Calculated properties

Compound; Case; Functional; Remark; Result
GeH4/AlN(10-10) adsorption system with a bare substrate; molecular adsorption, coverage 1.08 nm⁻²; r2SCAN+rVV10; at best metastable, as a reacted form is lower in r2SCAN+rVV10; "shortest H-Al bond length between adsorbate and surface 1.91 angstrom; largest Δd(Ge-H) on adsorption 0.047 angstrom"
atomic H adsorbed on Al-terminated Al3Ti(110); -; rev-vdW-DF2; -; "minimum adsorbate–surface H–Al distance 1.85 angstrom; minimum adsorbate–surface H–Ti distance 1.89 angstrom"